When cristobalite-like boron orthophosphate is calculated with r2SCAN+rVV10, the static relative permittivity is 4.8.